Calculated properties

According to DFT (r2SCAN), TaVAl (space group Imma, no. 74) has an average net Bader charge per Ta atom of 0.21 e and an average net Bader charge per V atom of 0.01 e.
At the DFT (r2SCAN) level, Li4Pt3Si (space group R32) shows a bulk modulus B of 96 GPa.